## amorphous SiO2 with 4.1 OH per nm², etch step (*O)SiF3 + HF(g) + HF(g) → *OH + HF(g) + SiF4(g) (HF breaking the last Si-O back bond, with a second HF as the proton's relay; once the site has reacted with 2 HF), at a site where one Si atom starts bonded to F at 1.57, F at 1.57, F at 1.57, O at 1.59 Å, 1.45 nm² cell
transition-state theory on HSE06-D3(BJ)//r2SCAN+rVV10 results
remark: r2SCAN+rVV10 missed its lab check on barriers; a higher saddle may lie on the way; a lower path may exist; one patch of a glass that a learned potential made; one site of one small amorphous model; the surface is metastable, as it has a lower form
log10 of the rate constant of crossing the barrier in s⁻¹ (from the adsorbed state, 25 °C): -11.7
log10 of the rate constant of crossing the barrier in s⁻¹ (from the adsorbed state, 250 °C): -1.8
log10 of the rate constant of crossing the barrier in s⁻¹ (from the adsorbed state, 600 °C): 3.5

## H-covered Si(001)-2×1, strained by +1.5% in its plane, reaction Si2H6(g) + H* → SiH3* + SiH4(g) (exchange with a surface group; the molecule's Si atom gives one of its own H atoms to the leaving group, and takes the surface's) at a surface Si atom, 2.44 nm² cell
transition-state theory on HSE06-D3(BJ)//r2SCAN+rVV10 results
remark: not checked against measurements
log10 of the rate constant of crossing the barrier in s⁻¹ (from the adsorbed state, 800 °C): 3.8
log10 of the rate constant of crossing the barrier in s⁻¹ (from the adsorbed state, 1000 °C): 5.2